## Ta-doped 2H-MoTe2 (P63/mmc, 12.5% of Mo sites substituted, 1.6×10²¹ cm⁻³), bulk layered host at its undoped r2SCAN+rVV10 lattice constants, regularly spaced neutral dopants, without spin-orbit effects
LAK on r2SCAN+rVV10 geometries results
remark: the same calculation in HSE06 missed its lab check
hole optical effective mass along c from the rigid bands of the pristine host at equal carrier density: 2.60 m0
rigid-band basal-plane (⊥ c) hole optical mass of the dopant-free host at the same carrier concentration: 1.12 m0

## Si3Ge (P-4m2) with Al on 12.5% of the Ge sites (1.5×10²¹ cm⁻³), ordered alloy, periodic array of neutral dopants, at the undoped r2SCAN lattice, no spin-orbit coupling
r2SCAN results
remark: the same calculation in HSE06 missed its lab check
hole optical effective mass along c from the rigid bands of the pristine host at equal carrier density: 0.374 m0
rigid-band basal-plane (⊥ c) hole optical mass of the dopant-free host at the same carrier concentration: 0.373 m0

## Ge-doped GaN (P63mc, 2.08% of Ga sites substituted, 9.2×10²⁰ cm⁻³), periodic neutral impurities, r2SCAN lattice of the undoped host, spin-orbit coupling neglected
HSE06 on r2SCAN geometries results
remark: this method missed its lab check
optical effective mass along the c axis (undoped host, rigid bands, same electron concentration): 0.376 m0
conductivity effective mass perpendicular to c (pristine host, rigid-band model, same electron density): 0.423 m0

## P-4m2 Si3Ge containing P_Si substitutional defects at 2.5×10²⁰ cm⁻³ (0.694% of all Si sites), ordered alloy, periodic array of neutral dopants, site beside 4 Si, at the undoped r2SCAN lattice, site symmetry -42m, no spin-orbit coupling
TASK on r2SCAN geometries results
remark: the same calculation in HSE06 missed its lab check; another form is close in energy, and other methods may prefer it
optical effective mass along the c axis (undoped host, rigid bands, same electron concentration): 0.321 m0
conductivity effective mass perpendicular to c (pristine host, rigid-band model, same electron density): 0.557 m0

## InGaZnO4 (R3m) with Sb on 11.1% of the Zn sites (1.4×10²¹ cm⁻³), crystal with Ga and Zn in separate layers, periodic array of neutral dopants, at the undoped r2SCAN lattice, no spin-orbit coupling
HSE06 on r2SCAN geometries results
remark: this method missed its lab check
optical effective mass along the c axis (undoped host, rigid bands, same electron concentration): 0.534 m0
conductivity effective mass perpendicular to c (pristine host, rigid-band model, same electron density): 0.424 m0

## 4H-SiC (space group P6₃mc) with 1.56% of the Si atoms replaced by As (7.6×10²⁰ cm⁻³), r2SCAN cell dimensions of the dopant-free crystal, periodic neutral dopants, k site 4-fold coordinated by C, local point group 3m, spin-orbit effects excluded
LAK on r2SCAN geometries results
remark: the same calculation in HSE06 missed its lab check; another form is close in energy, and other methods may prefer it
optical effective mass along the c axis (undoped host, rigid bands, same electron concentration): 0.566 m0
conductivity effective mass perpendicular to c (pristine host, rigid-band model, same electron density): 0.388 m0

## Lu-substituted InGaZnO4 (R3m, 25% of the Zn sublattice, 3.1×10²¹ cm⁻³), Ga and Zn ordered into separate layers, periodic impurities in the neutral charge state, lattice vectors from r2SCAN before doping, SOC off
TASK on r2SCAN geometries results
remark: the same calculation in HSE06 missed its lab check
optical effective mass along the c axis (undoped host, rigid bands, same electron concentration): 1.07 m0
conductivity effective mass perpendicular to c (pristine host, rigid-band model, same electron density): 0.549 m0

## Sn-substituted InGaZnO4 (R3m, 25% of the Ga sublattice, 3.1×10²¹ cm⁻³), Ga and Zn ordered into separate layers, periodic impurities in the neutral charge state, lattice vectors from r2SCAN before doping, SOC off
LAK on r2SCAN geometries results
remark: the same calculation in HSE06 missed its lab check
optical effective mass along the c axis (undoped host, rigid bands, same electron concentration): 0.960 m0
conductivity effective mass perpendicular to c (pristine host, rigid-band model, same electron density): 0.555 m0